Task: estimate the DFT (r2SCAN) result for NbCo$_4$B$_2$ in Cmmm, #65.
Answer: bulk elastic modulus 256 GPa

Q: What does DFT (r2SCAN) give for YPd$_2$Si$_2$ in I4/mmm, #139?
A: The lightness in the CIE L*a*b* color space is 77, the redness (a*) is 3, the CIE b* is 12 and the colour coordinate C* (CIELAB) is 12.

Task: estimate the DFT (r2SCAN) result for Ba2Mg12Zn7 in P-6.
Answer: average volume per atom 22.8 Å³ per atom

Q: What does DFT (r2SCAN) give for Pd$_2$RhSe$_4$ in P$\bar{1}$, #2?
A: The lightness in the CIE L*a*b* color space is 78, the redness (a*) is 0.00, the CIE b* is 2 and the colour coordinate C* (CIELAB) is 2.

Q: What does DFT (r2SCAN) give for YTiP in P4/nmm, #129?
A: The nearest-neighbour Ti–P distance is 2.62 Å and the nearest-neighbour Y–P distance is 2.89 Å.

Q: What does DFT (r2SCAN) give for ScNiPt$_2$ in P4/mmm, #123?
A: The rigidity modulus is 97.5 GPa, the modulus of elasticity in tension is 251 GPa, the Poisson ratio is 0.29, the density ρ is 13.9 g cm⁻³, the bulk modulus (K) is 198 GPa and the elastic anisotropy index Aᵁ is 0.33.

Q: What does DFT (r2SCAN) give for NiCu$_5$Au$_6$ in Immm, #71?
A: The EFG V$_{zz}$ (Ni) is -0.95 ×10²¹ V/m², the Ni quadrupolar asymmetry parameter η$_Q$ is 0.54, the size of the Ni NMR quadrupolar coupling C$_Q$ is 3.72 MHz and the highest-frequency Ni NQR line is 1.95 MHz.

Task: estimate the r2SCAN+rVV10 result for CaInBi in Cmcm, #63.
Answer: bulk elastic modulus 40 GPa

Task: estimate the r2SCAN+rVV10 result for CsSb$_2$Br$_7$ in P$\bar{1}$, #2.
Answer: density of states effective mass for electrons 4.0 mₑ, conduction band effective density of states N$_c$ at 300 K 2e+20 cm^-3, energy separation between the two lowest conduction bands 0.02 eV, valence-band hole effective mass 3.8 mₑ, hole DOS mass m$_{dh}$ 5.3 mₑ and valence-band effective DOS at 300 K 3e+20 cm^-3

Q: What does DFT (r2SCAN) give for one-dimensional long-period superstructure PdCu$_3$ in P4/mmm, #123?
A: The avg. Bader charge (Pd) is -0.40 e and the avg. Bader charge (Cu) is 0.13 e.

Task: estimate the r2SCAN+rVV10 result for C$_{20}$H$_{36}$N$_6$NiS$_2$ in P$\bar{1}$, #2.
Answer: E(VB) − E(VB−1) 0.00 eV

Q: What does r2SCAN shifted to the HSE06 gap give for BaAg$_2$GeS$_4$ in I222, #23?
A: The refractive index at 589 nm for light polarized along a is 2.60, the refractive index n along [010] at λ = 589 nm is 2.59 and the refractive index at 589 nm for light polarized along c is 2.44.

Q: What does DFT (r2SCAN) give for TaNbRh$_2$ in P4/mmm, #123?
A: The electronic density of states N(E$_F$) with SO coupling is 0.76 per eV per atom and the atomisation energy per atom including spin-orbit effects is 6.57 eV per atom.

Q: What does r2SCAN+rVV10 give for TlPb$_2$Cl$_6$ in P4$_2$/mnm, #136?
A: The average volume per atom is 32.1 Å³ per atom.

Task: estimate the r2SCAN+rVV10 result for KMgScCl$_6$ in P$\bar{3}$1c, #163.
Answer: mean atoms-in-molecules (AIM) basin volume for K 21.6 Å³, mean atoms-in-molecules (AIM) basin volume for Mg 5.5 Å³, mean atoms-in-molecules (AIM) basin volume for Sc 9.6 Å³ and mean atoms-in-molecules (AIM) basin volume for Cl 33.6 Å³

Q: What does r2SCAN+rVV10 give for C₁₀H₁₁CoNO₈ in P2₁?
A: The dE_g/dP is -30.0 meV/GPa, the computed dE_g/d ln V is 0.81 eV, the computed a$_V$ (lowest direct gap) is 0.77 eV, the d(log moment)/d(log volume) is 0.00 and the bulk modulus (K) is 27.0 GPa.

Q: What does DFT (r2SCAN) give for DyIr₂B₂ in Fddd, #70?
A: The EFG V$_{zz}$ (B) is 1.45 ×10²¹ V/m², the B quadrupolar asymmetry parameter η$_Q$ is 0.90, the size of the B NMR quadrupolar coupling C$_Q$ is 1.42 MHz and the highest-frequency B NQR line is 0.803 MHz.

Task: estimate the DFT (r2SCAN) result for MgCrIr₄Ga₂ in P4/mmm, #123.
Answer: rigidity modulus 123 GPa, modulus of elasticity in tension 313 GPa, Poisson ratio 0.27, density ρ 14.7 g cm⁻³, bulk modulus (K) 230 GPa and elastic anisotropy index Aᵁ 0.24

Q: What does DFT (r2SCAN) give for Co2Pd9Cu in P4/mmm?
A: The EFG V$_{zz}$ (Co) is -2.81 ×10²¹ V/m², the Co quadrupolar asymmetry parameter η$_Q$ is 0.00, the size of the Co NMR quadrupolar coupling C$_Q$ is 28.6 MHz, the highest-frequency Co NQR line is 6.12 MHz, the EFG V$_{zz}$ (Cu) is 0.25 ×10²¹ V/m² and the Cu quadrupolar asymmetry parameter η$_Q$ is 0.00.

Task: estimate the r2SCAN+rVV10 result for K$_4$CeAc$_3$S$_8$ in R$\bar{3}$m, #166.
Answer: modulus of the Ce atomic spin moment with SO coupling 0.99 μB and total spin mag. moment incl. SO coupling 0.99 μB per formula unit

Q: What does r2SCAN+U give for BaLaCr2O8 in C2?
A: The average volume per atom is 18.3 Å³ per atom.

Task: estimate the r2SCAN+U+rVV10 shifted to the HSE06 gap result for Rb$_3$MoO$_4$ in Pmn2$_1$, #31.
Answer: refractive index at 589 nm for light polarized along a 1.89, refractive index n along [010] at λ = 589 nm 1.89 and refractive index at 589 nm for light polarized along c 1.88

Task: estimate the r2SCAN+U result for SrNiO3 in Pm-3m.
Answer: nickel site moment 1.09 μB and oxygen site moment -0.36 μB

Task: estimate the DFT (r2SCAN) result for Y$_2$NiCu$_3$Ga$_4$ in P$\bar{4}$m2, #115.
Answer: lightness in the CIE L*a*b* color space 78, redness (a*) 5, CIE b* 7 and colour coordinate C* (CIELAB) 9

Task: estimate the DFT (r2SCAN) result for ZrCrRuAl in F$\bar{4}$3m, #216.
Answer: valence-band effective DOS at 300 K 7.4e+18 cm^-3, spacing between the uppermost valence band and the next one of like spin 0.00 eV and depth of the opposite-spin valence-band top below the VBM 0.59 eV

Q: What does DFT (r2SCAN) give for Pt12Sn3Bi in P4/mmm?
A: The ΔH$_f$ is -0.28 eV per atom.

Q: What does DFT (r2SCAN) give for BaLaInO$_4$ in Pca2$_1$, #29?
A: The bulk elastic modulus is 110 GPa.

Task: estimate the DFT (r2SCAN) result for Ag$_3$PdF$_8$ in C222, #21.
Answer: computed band gap 0.00 eV

Q: What does DFT (r2SCAN) give for NH$_4$LiBeF$_4$ in Pna2$_1$, #33?
A: The avg. Bader charge (Li) is 0.91 e, the avg. Bader charge (Be) is 1.78 e, the avg. Bader charge (N) is -1.17 e, the avg. Bader charge (H) is 0.51 e and the avg. Bader charge (F) is -0.89 e.

Q: What does r2SCAN+U give for RbNaNpCl$_6$ in P$\bar{3}$1c, #163?
A: The hull distance is 4 meV/atom and the density ρ is 3.01 g cm⁻³.

Q: What does DFT (r2SCAN) give for Ru$_2$PtGa$_4$ in I4/mmm, #139?
A: The lightness in the CIE L*a*b* color space is 75, the redness (a*) is 3, the CIE b* is 2 and the colour coordinate C* (CIELAB) is 4.

Q: What does DFT (r2SCAN) give for CsCl-type GdCu?
A: The interband part of Im ε(ω) at a photon energy of 3 eV is 8.9 and the interband part of Im ε(ω) at a photon energy of 5 eV is 10.